BiSb3Se2Te4 [Cm], atomically thin sheet, 1 layer
functional: r2SCAN+D3(BJ)
IP: 5.18 eV

ZnSiN2(11-20) [R3m], 6.1 Å film
functional: PET-OMAD-S (machine-learned potential)
surface energy γ: 1.23 J m-2

Pd4Se [P-421c], (001) surface, 8.5 Å film
functional: PET-OMAD-S (machine-learned potential)
surface energy γ: 1.29 J m-2

TiSSe, neutral antisite S on the Se sublattice (S_Se) in a sheet, 36-atom cell
functional: GGA-PBE
vacuum work function: 5.47 eV

KScSn2O6 [Pmm2]
functional: HSE
calculated E_g: 2.99 eV

CuSnO2 [P4mm], atomically thin sheet, 4 layers
functional: DFT-LDA
remark: doubtful
density of states within about 0.2 eV of the Fermi energy: 0.370 states/eV per atom

pyrite-type ZnSe2(110), 9.0 Å film
functional: WC
E_vac − E_CBM: 4.36 eV

ordered Ba0.5Sr0.5Mg(010) [Cm], 8.1 Å film
functional: GGA-PBE
density of states within about 0.2 eV of the Fermi energy: 0.983 states/eV per atom

Ge2SiC(11-20) [P3m1], 7.1 Å film
functional: GGA-PBEsol
surface energy γ: 0.61 J m-2

2H-MoTe2 [P63/mmc], atomically thin sheet, 2 layers
functional: DFT-LDA
IP: 5.00 eV
observed: MoTe2 (P63/mmc): ionisation energy 4.9 eV ((0001) face, photoemission)

ZrHfAl4C5 [R3m]
functional: GGA-PBEsol
formation energy: -0.43 eV atom⁻¹

ordered In0.5Ga0.5S [P-6m2], neutral interstitial Li (Li_i), 32-atom cell, from the pure elements
functional: MACE-MPA-0+D3(BJ) (machine-learned potential)
formation energy: -1.68 eV